Computed values

crystal, symmetry, functional, average volume per atom [Å³ per atom]
ZnSbCl7, P2_1/c, r2SCAN+rVV10, 26